Crystal, Space group, Method, Mean atomic volume [Å³/atom]
GdFe6Al6, Immm, r2SCAN, 14.3